1. LiNiGe in P4/nmm: r²SCAN ρ(300 K) for 8 nm × 8 nm wire from r2SCAN 22.2 μΩ-cm
2. cubic O₄Sc₃ in Pm3̄m: r²SCAN ρ(300 K) for 8 nm × 8 nm wire from r2SCAN 30.1 μΩ-cm
3. TiVB2 in Amm2: r²SCAN ρ(300 K) for 8 nm × 8 nm wire from r2SCAN 14.3 μΩ-cm
4. rhombohedral AsLi₃Rh₄ in R3̄m: r²SCAN ρ(300 K) for 8 nm × 8 nm wire from r2SCAN 23.4 μΩ-cm
5. hexagonal BBeTi in P6₃/mmc: r²SCAN ρ(300 K) for 8 nm × 8 nm wire from r2SCAN 23.5 μΩ-cm
6. tetragonal Os₅Ti₆Zn in P4/mmm: r²SCAN ρ(300 K) for 8 nm × 8 nm wire from r2SCAN 45.0 μΩ-cm
7. tetragonal Al₄CuLu in I4/mmm: r²SCAN ρ(300 K) for 8 nm × 8 nm wire from r2SCAN 24.3 μΩ-cm
8. cubic AuLiSb in F4̄3m: r²SCAN ρ(300 K) for 8 nm × 8 nm wire from r2SCAN 24.2 μΩ-cm
9. Ir9Si5 in P-3m1: r²SCAN ρ(300 K) for 8 nm × 8 nm wire from r2SCAN 22.2 μΩ-cm
10. rhombohedral GePd₂Sr in R3̄m: r²SCAN ρ(300 K) for 8 nm × 8 nm wire from r2SCAN 16.1 μΩ-cm
11. TbNi2Al3 in P6/mmm: r²SCAN ρ(300 K) for 8 nm × 8 nm wire from r2SCAN 18.7 μΩ-cm
12. MgZr3N4 in P63/mmc: r²SCAN ρ(300 K) for 8 nm × 8 nm wire from r2SCAN 131.8 μΩ-cm
13. rhombohedral La₂Zn₁₇ in R3̄m: r²SCAN ρ(300 K) for 8 nm × 8 nm wire from r2SCAN 44.0 μΩ-cm
14. hexagonal AlC₂TiV₂ in P6₃/mmc: r²SCAN ρ(300 K) for 8 nm × 8 nm wire from r2SCAN 23.8 μΩ-cm
15. BaC6 in P63/mmc: r²SCAN ρ(300 K) for 8 nm × 8 nm wire from r2SCAN 15.4 μΩ-cm
16. hexagonal C₈Li in P6/mmm: r²SCAN ρ(300 K) for 8 nm × 8 nm wire from r2SCAN 12.3 μΩ-cm
17. tetragonal AgHfIr₂Mg₂ in P4/mmm: r²SCAN ρ(300 K) for 8 nm × 8 nm wire from r2SCAN 11.7 μΩ-cm
18. LaCu9Zn4 in I4/mcm: r²SCAN ρ(300 K) for 8 nm × 8 nm wire from r2SCAN 35.2 μΩ-cm
19. trigonal Be₄Ni₅Si₂ in P3̄m1: r²SCAN ρ(300 K) for 8 nm × 8 nm wire from r2SCAN 22.1 μΩ-cm
20. WPd4 in I4/m: r²SCAN ρ(300 K) for 8 nm × 8 nm wire from r2SCAN 35.5 μΩ-cm
21. rhombohedral Be₃Ni₄Si₂ in R3̄m: r²SCAN ρ(300 K) for 8 nm × 8 nm wire from r2SCAN 20.7 μΩ-cm
22. tetragonal Be₃CoNi in I4mm: r²SCAN ρ(300 K) for 8 nm × 8 nm wire from r2SCAN 23.3 μΩ-cm
23. orthorhombic NiSi₂Yb in Cmcm: r²SCAN ρ(300 K) for 8 nm × 8 nm wire from r2SCAN 27.0 μΩ-cm
24. tetragonal Al₄CaCoGa₂ in P4/mmm: r²SCAN ρ(300 K) for 8 nm × 8 nm wire from r2SCAN 24.2 μΩ-cm